YI3O9 in P2_1/c | r2SCAN | volume 15 Å³ per atom
Pt3CuB in R-3m | r2SCAN | volume 14 Å³ per atom
TbPdGe in Imm2 | r2SCAN | volume 20 Å³ per atom
PuCdAgO5 in C2/c | r2SCAN+U | volume 16 Å³ per atom
CuKCsSb in Cmcm | r2SCAN+rVV10 | volume 35 Å³ per atom
Mg3CaFr4F12 in R-3m | r2SCAN | volume 17 Å³ per atom
Mg5Au4Ga in P4/mmm | r2SCAN | volume 18 Å³ per atom
Cu2LiRb3Cl8 in C2/m | r2SCAN+rVV10 | volume 27 Å³ per atom
TbCo9Si2 in I41/amd | r2SCAN | volume 12 Å³ per atom
Ni12CoGe3 in P4/mmm | r2SCAN | volume 11 Å³ per atom
Sn4CuRhCa2 in Amm2 | r2SCAN | volume 23 Å³ per atom
Au3TaPo4 in P-43m | r2SCAN+rVV10 | volume 31 Å³ per atom
IrCaSb in Pnma | r2SCAN | volume 22 Å³ per atom
CoP4O12 in P-1 | r2SCAN+U | volume 12 Å³ per atom
YbSrI4 in P2/m | r2SCAN+rVV10 | volume 42 Å³ per atom
Ba4B8TeO19 in Cc | r2SCAN | volume 11 Å³ per atom
MnSbTe2I in C2/m | r2SCAN+rVV10 | volume 31 Å³ per atom
ScNiLa2Se5 in Cmc2_1 | r2SCAN | volume 24 Å³ per atom
C13H13BrN2O4 in P-1 | r2SCAN+rVV10 | volume 10 Å³ per atom
Sc3Ir2Pt in P4/mmm | r2SCAN | volume 17 Å³ per atom
Sn5In4Mg4 in I4/m | r2SCAN | volume 25 Å³ per atom
IrThSi3 in I4mm | r2SCAN | volume 18 Å³ per atom
MoNpTlO6 in P-31c | r2SCAN+U | volume 17 Å³ per atom
Ce2HCl3 in C2/m | r2SCAN+U | volume 26 Å³ per atom
Ni3Fe3Si2 in Pmmm | r2SCAN | volume 11 Å³ per atom
SrBaOSe in Pca2_1 | r2SCAN+rVV10 | volume 30 Å³ per atom
GeTaF7 in P2_1/m | r2SCAN+rVV10 | volume 13 Å³ per atom
BiSrNa2F8 in Pmmm | r2SCAN | volume 14 Å³ per atom
C14H17NO3 in Cc | r2SCAN+rVV10 | volume 9 Å³ per atom
C10H14NO5P in P21 | r2SCAN+rVV10 | volume 9 Å³ per atom
C12H10Cl2N2Zn in P-1 | r2SCAN+rVV10 | volume 11 Å³ per atom
CrVAs2 in Pmc2_1 | r2SCAN | volume 16 Å³ per atom